## H at an interstitial site in a-InGaZnO<sub>4</sub>, averaged over 9 sites surrounded by 2 In
DFT-HSE06 results
remark: a learned potential made the glass; probably too shallow; leaves out levels buried in the valence band
occupied Kohn-Sham level of H relative to the CBM, charge state -1: -2.16 eV